First-principles data

crystal & space group & system & method & remark & result \\
\hline
C11b molybdenum digermanide & - & Cd$_\text{Ge}$ center, x_Cd = 10% & OFR2 & - & density of states within about 0.4 eV of the Fermi level 0.399 states/eV per atom \\
WPt$_{2}$Ni$_{2}$ & No. 12 & V$_\text{Ni}^{0}$ center, 30-atom simulation cell & HSEsol & - & density of states within about 0.4 eV of the Fermi level 0.502 states/eV per atom \\
Hf$_{2}$CSb & No. 166 & - & r2SCAN & - & density of states within about 0.4 eV of the Fermi level 0.491 states/eV per atom \\
EuCuSb & No. 194 & Cu$_\text{Sb}^{0}$ center, 24-atom simulation cell & HSE06 & doubtful & density of states within about 0.4 eV of the Fermi level 0.169 states/eV per atom \\
Y$_{6}$GaAs$_{2}$Se$_{3}$ & No. 12 & Ga$_\text{i}^{0}$ center, 36-atom simulation cell & LDA & - & density of states within about 0.4 eV of the Fermi level 0.344 states/eV per atom \\
Zr$_{2}$Ta$_{2}$MoC$_{5}$ & No. 8 & - & PBEsol & - & density of states within about 0.4 eV of the Fermi level 0.303 states/eV per atom \\
AuIn2 & Fm-3m & - & OFR2 & - & density of states within about 0.4 eV of the Fermi level 0.338 states/eV per atom \\
VPtGa & No. 63 & Pt$_\text{Ga}^{0}$ center, 24-atom simulation cell & r2SCAN & - & density of states within about 0.4 eV of the Fermi level 0.617 states/eV per atom; net spin moment of the cell 0.000 μB; largest spin moment on one atom 1.910 μB \\